DFT results

Cu₂ZnGeSe₄ [Pmn2₁] | rSCAN (remark: doubtful: it includes the strain energy of another functional's geometry) | ΔEf -0.43 eV/atom
WIr₂Co [Amm2] | DFT (PBEsol) | volume per atom 13.4 Å3/atom
TiVCr₂N₄ [Pmmm] | PBEsol+SOC (remark: doubtful) | magnetic moment per atom 0.52 μB/atom
AlGa4NP4 [P1], -2.4% biaxial strain in the (001) plane | DFT (r2SCAN) | orientationally averaged effective hole mass (harmonic average) 0.368 m_e | strain energy per atom 13.46 meV per atom | ⟨σ∥⟩ (tension positive) -5.063 GPa
TaW5Mo4 [P4/mmm] | hybrid DFT (HSE06) (remark: doubtful) | DOS within ~0.2 eV of EF 0.340 states/eV per atom
LaF₃ [P6₃/mmc], +2% uniaxial strain along [0001] | DFT (LDA) | E_onset (α = 10 μm⁻¹) 6.406 eV | reflectance (589 nm) 7.654 % | index of refraction at 589 nm 1.765 | imaginary part of the refractive index at 589 nm 0.000 | index of refraction at 193 nm 2.353 | imaginary part of the refractive index at 193 nm 0.159; vs lab value: unstrained LaF3 (P-3c1): refractive index 1.6 (single crystal, at 550 nm, birefringent)
Ni5Ge [C2/m], -1% biaxial strain in the (100) plane | PET-OMat-S (machine-learned potential) | strain energy per atom 2.194 meV per atom | ⟨σ∥⟩ (tension positive) -3.182 GPa
ZrTa₃Si₃Ge [Pm] | DFT (PBEsol) | DOS within ~0.2 eV of EF 0.532 states/eV per atom